DFT results

h-BN-like bulk Al₀.₆₇Sc₀.₃₃N (layers kept flat) with 18.8% of the cations replaced by Mg and 6.25% of the N atoms removed for charge compensation, zero pressure, one Al₂₃Sc₁₆Mg₉N₄₅ SQS by r2SCAN meta-GGA (remark: not checked against measurements) => cell parameter a 3.517 Å, lattice constant c 4.289 Å
amorphous In-Zn mixed oxide with a molar In-to-Zn ratio of 2:1, In atom (with a share of the trapped electrons; neighbours O at 2.16, 2.17 and 2.20 Å; nearest metal In at 3.33 Å; 1.71 Å from the defect) at an O vacancy (charge 0; the missing O was bonded to 3 In; nearest metals In at 1.7 Å, In at 1.8 Å, In at 2.8 Å, In at 3.3 Å and In at 3.7 Å) by HSE06 ΔSCF on r2SCAN geometries (remark: not checked against measurements; a learned potential made the glass) => In 3d BE shift vs. mean In BE of the defect-free film -0.24 eV
gas-phase ligand exchange Ni(EtCp)2 + AlH3 → NiH(EtCp) + AlH2(EtCp) by r2SCAN-D4//ωB97X-D3(BJ) (remark: not checked against measurements) => ΔH of reaction at 298 K 82.9 kJ mol⁻¹
gas-phase ligand exchange Ru(C2H5)Cp(CO)2 + SiCl4 → RuCpCl(CO)2 + SiCl3CH2CH3 by transition-state theory with Eckart tunneling on ωB97M-V//ωB97X-D3(BJ) (remark: not checked against measurements; part of the path wasn't followed, so the barrier may be higher) => common logarithm of the high-pressure limiting rate coefficient in cm³ molecule⁻¹ s⁻¹ at 100 °C -34.5, common logarithm of the high-pressure limiting rate coefficient in cm³ molecule⁻¹ s⁻¹ at 200 °C -30.5, common logarithm of the high-pressure limiting rate coefficient in cm³ molecule⁻¹ s⁻¹ at 300 °C -27.9, common logarithm of the high-pressure limiting rate coefficient in cm³ molecule⁻¹ s⁻¹ at 400 °C -26.0
α-cristobalite SiO2(101) with 4.9 single silanols per nm², N atom (in a molecule with no bond to the surface; bonded to 2 H and C; accepting an H bond from O, donating an H bond to O) of intact adsorbed aniline, coverage 0.61 per nm² by r2SCAN ΔSCF on r2SCAN+rVV10 geometries (remark: its lab check passed, but had no case like this) => nitrogen 1s ionisation energy referred to the adsorbate-free surface's vacuum level after calibration against a single measured line 405.30 eV
Si(110):H (1 H per top Si), etch step (*Si)(*SiH)2SiH + HCl(g) → (*SiH)2SiHCl + *SiH (HCl breaking the Si-Si back bond), computational cell spanning 1.25 nm² in the surface plane by r2SCAN+rVV10 => Si-Cl distance at the transition state (a bond that the reaction forms) 2.83 Å, Si-H distance at the transition state (a bond that the reaction forms) 1.84 Å, scissile Cl–H bond length in the transition structure 1.72 Å, scissile Si–Si bond length in the transition-state geometry 2.85 Å, lower-bound value of the transition structure's imaginary frequency 815 cm⁻¹
gaseous Ta(iPr)Cl4⁻, doublet, anion of: tetrachloro(isopropyl)tantalum by ωB97X-D3(BJ) => Hirshfeld partial charge on tantalum 0.45 e, Hirshfeld charge of the iPr ligand -0.27 e, Hirshfeld q_min(Cl) -0.34 e, most positive chlorine Hirshfeld atomic charge -0.26 e, unpaired spin population on tantalum from Hirshfeld analysis 0.78, Hirshfeld spin population on the isopropyl ligand 0.04
single interstitial Be atom in a-InGaZnO₄, midgap Fermi level by r2SCAN meta-GGA (remark: not checked against measurements; a learned potential made the glass) => charge state with the lowest formation energy 2 e
monoclinic HfO₂ (P21/c), epitaxially strained to the (011) plane of the polar phase at 0% biaxial strain, in its own lowest-energy orientation by HSE06 on r2SCAN+rVV10 geometries (remark: not checked against measurements) => top of the occupied states relative to that of the polar orthorhombic Pca2_1 film, anion-aligned -0.08 eV, lowest unoccupied level relative to that of the polar Pca21 film, aligned at the anions -0.21 eV
aqueous Si–C hydrolysis by H2O in SiC or SiCO modeled as a SiF₃-CH(SiH₃)₂ cluster, pure water, 3 explicit water molecules added, associative alternative to the lowest pathway identified by ωB97M-V/SMD//B3LYP-D4 (remark: this method missed its lab check) => ΔG‡ at 25 °C (maximum rise in G from the reactants or any prior minimum) 152.6 kJ mol⁻¹
Pb₂ZrTiO₆ (R3m, #160), substitutional aluminum impurity at the lead site, at the 3a Wyckoff position, CN = 9 (O), d_avg = 2.77 Å, growth conditions most favourable for incorporation, Δμ(Al) = -4.53 eV, Δμ(Pb) = 0 eV, zero = pure element by r2SCAN with HSE06 band edges + a polaron self-interaction correction (remark: not checked against measurements) => formation energy (charge 0, Fermi level at VBM) 3.48 eV
Re on Hf's site in free-standing monolayer 1T-HfSe2 by dielectric-dependent range-separated hybrid r2SCAN => lowest-energy charge state for a mid-gap Fermi level 0.00 e, most positive stable charge state 0.00 e, q_min (stable charge states) -2 e
bare TiN(100) slab, MoOF4 adsorbed on a full inhibitor layer of aniline (bound by aniline → C6H6N* + ½ H2; 4.5 per nm²), cell footprint 1.78 nm² by r2SCAN+rVV10 (remark: the adsorbed precursor is ionized, so this holds only at about one per cell) => d(Mo_mol···H_inh), shortest 2.99 Å, height of the precursor Mo atom above the topmost heavy atom of the undisturbed layer 2.9 Å, adsorbate net charge from Bader analysis -0.52 e
H_i in a-InGaZnO₄ (quench rate 3 K/ps), 168-atom supercell, sample 5, EF at the CBM, referenced to ½H₂ by HSE06 (relaxed in HSE06) (remark: a learned potential made the glass; the activation energy is too high, to judge by measurements; the highest saddle's energy is only estimated) => E_form,min + E_mig (long-range), charge +1 0.36 eV
wurtzite AlN with Nd on 8.33% of the cation sites, stress-free, one quasi-random Al44Nd4N48 cell, uniform polarization reversal through the layered hexagonal structure by DFT-LDA (remark: the same calculation in r2SCAN+rVV10 missed its lab check; real films switch at far lower fields) => theoretical intrinsic coercivity from the steepest slope of the polarization-reversal path, forward 27.7 MV/cm, intrinsic switching field from the maximum slope of the energy path, backward 27.4 MV/cm
amorphous In-Zn mixed oxide with a molar In-to-Zn ratio of 1:3, Zn atom (bonded to 4 O; 3.63 Å from the defect) at interstitial H (charge -1; as H on metal; nearest metals Zn at 1.7 Å, In at 1.9 Å, Zn at 2.6 Å, Zn at 2.8 Å and Zn at 3.2 Å) by HSE06 on r2SCAN geometries (remark: such values missed their lab check; a learned potential made the glass; usually not the lowest form at this charge) => C_Q (e²qQ/h) of ⁶⁷Zn -28.1 MHz
N at the Σ = 9 (221)[1-10] symmetric tilt grain boundary in fcc Ir, areal solute density 1.13 atoms/nm² by r2SCAN meta-GGA (remark: this method missed its lab check) => most negative segregation energy among the sites, from the most stable site in bulk Ir (negative = attractive) -1.14 eV
loss of one H atom from adsorbed Rh(CH₂CHCH₂)₃ to the Rh(111) surface, leaving Rh(CH₂CHCH₂)₂(CH₂CHCH)* and H*, at a NH precoverage of 3.8 per nm², 1.57 nm² of surface per periodic cell by optB88-vdW//rev-vdW-DF2 (remark: the same calculation in rev-vdW-DF2 missed its lab check on clean surfaces' barriers) => activation energy from the adsorbed reactant 1.01 eV
Al in hcp Ru at the symmetric tilt grain boundary with boundary plane (11-23) and rotation axis [1-100], Ru-site substitution, d = 1.2 Å from the GB plane, GB area per solute 0.83 nm² by r2SCAN meta-GGA (remark: this method missed its lab check) => E_seg relative to a substitutional site in bulk Ru (negative if bound) -0.58 eV
gas-phase dissociation BCl(AsH3)⁻ (rearranged) → B(AsH3) + Cl⁻ by ωB97M-V//ωB97X-D3(BJ) (remark: not checked against measurements) => energy of dissociation at 0 K 4.62 eV
β-Si3N4(0001) with 6.0 NH2 and 6.0 NH per nm², band of the rock of CH3 bonded to N (the 2nd highest in wavenumber of 4 such; one mode per cell) at the reacting site after the step N-H* + SiMe2(NMe2)2 → N-SiMe2(NMe2)* + HNMe2, 1.5 nm² cell by rev-vdW-DF2 (remark: not checked against measurements; the product may have lower forms) => integrated IR absorption intensity per cell, polarised along the surface normal 1.4 km/mol
reaction Mo((CH3)3CN)* → Mo(CH3C(CH2)(CH3)N)* + H* on Mo(111) by r2SCAN+rVV10//rev-vdW-DF2 (remark: the same calculation in rev-vdW-DF2 missed its lab check) => activation energy from the adsorbed reactant 0.87 eV
gas-phase ion-pair formation e⁻ + Si(OMe)3 → Si(OMe)2⁺ + OCH3⁻ + e⁻ by B2GP-PLYP-D3(BJ)//ωB97X-D3(BJ) (remark: not checked against measurements) => thermochemical onset at 0 K 9.77 eV
pristine bixbyite In₂O₃(111) surface, ligand transfer O* + SOCl2 → O-SOCl* + Cl*, which hands Cl to a top In atom (originally bonded to 5 O), simulation cell with a 1.78 nm² cross-section parallel to the surface by r2SCAN+rVV10 (remark: not checked against measurements; the barrier may be largely the molecule's release from another site; the ligand ends on another atom) => forward activation barrier starting from the adsorbed reactant 0.64 eV, apparent activation barrier relative to the separated reactants -0.45 eV, reverse activation energy 2.19 eV
α-Al₂O₃ (0001) (hydroxylated, bridging OH: 15.3 nm⁻²), C atom (in C6H16HfN2; bonded to 2 H, N and C; C-N 1.45 Å, C-C 1.52 Å) of the adsorbed product of the step O-H* + O-Hf(NEtMe)3* → (O)2Hf(NEtMe)2* + HNEtMe (earlier: Hf(NEtMe)4 binds at O-H and loses NEtMe as HNEtMe), coverage 0.73 × 10¹⁴ cm⁻² by PBEsol ΔSCF on r2SCAN+rVV10 geometries (remark: its lab check passed, but had no case like this; the product may have lower forms) => carbon 1s ionisation energy referred to the adsorbate-free surface's vacuum level after calibration against a single measured line 289.68 eV
HCl adsorbed on Co/Si-terminated CoSi2(110) by detailed balance with unit sticking on r2SCAN+rVV10//rev-vdW-DF2 (remark: the same calculation in rev-vdW-DF2 missed its lab check on binding energies) => log₁₀ of the desorption rate coefficient in s⁻¹ at 200 °C 10.9, log₁₀ of the desorption rate coefficient in s⁻¹ at 300 °C 11.4, log₁₀ of the desorption rate coefficient in s⁻¹ at 400 °C 11.7
[WO₂(C₂O₄)(OH)(H₂O)]⁻ in aqueous solution, distorted octahedral, singlet, ligand bound by 2 carboxyl O; ligand, in any protonation state: oxalate by ωB97M-V/SMD//B3LYP-D4 with no outer waters => IAO net charge q(W) 2.06 e, intrinsic atomic orbital charge on the oxalate ligand -1.36 e, IAO atomic charge averaged over the oxo O atoms -0.71 e, IAO charge on the water ligand 0.13 e, net charge of the coordinated OH group in the intrinsic atomic orbital basis -0.39 e, highest IAO charge on any H atom 0.435 e
gas-phase reaction CrO2Cl2 → CrOCl2 + O by a collision-limit estimate on PBE0-D3(BJ) (remark: not checked against measurements) => log₁₀ of the upper-bound high-pressure-limit rate coefficient in s⁻¹ at 200 °C -19.5, log₁₀ of the upper-bound high-pressure-limit rate coefficient in s⁻¹ at 300 °C -12.9, log₁₀ of the upper-bound high-pressure-limit rate coefficient in s⁻¹ at 400 °C -8.3
P21/c-phase Hf₀.₅Zr₀.₅O₂ with 12.5% of cation sites La, 6.25% of cation sites Si and 3.12% of O sites vacant to compensate charge, zero pressure, one Hf₁₃Zr₁₃La₄Si₂O₆₂ SQS by r2SCAN+rVV10 (remark: not checked against measurements) => smallest pseudocubic lattice constant 5.209 Å, length of the middle pseudocubic axis 5.234 Å, largest pseudocubic lattice parameter 5.336 Å
an adlayer of atomic Cl on Cu(111), 0.9 nm² cell by optB88-vdW//rev-vdW-DF2 (remark: at best metastable in rev-vdW-DF2; lies above a mixture of thinner and denser layers in rev-vdW-DF2) => average formation energy per adsorbate with respect to Cl₂ gas, 11.1 adsorbates/nm² -1.21 eV
gas-phase dissociation AlMe3(AsH3) → AlMe3 + AsH3 by r2SCAN-D4//ωB97X-D3(BJ) (remark: not checked against measurements) => bond cleavage energy at 0 K 0.34 eV
aqueous-phase reaction of HF plus H₃O⁺ with the zirconium silicate model cluster Zr(OH)₃–OSi(OH)₃ that breaks the Zr–O bond, 3 additional explicit water molecules, 1 M preassociated etchant, incoming ligand binds to the metal first by ωB97M-V/SMD//B3LYP-D4 (remark: this method missed its lab check; includes the metal's uptake of water; the metal may hold too few waters; forms with a further bridge, which can be much lower, were left out) => G_rel of the product complex (25 °C, reference: infinitely separated reactants) -88.8 kJ mol⁻¹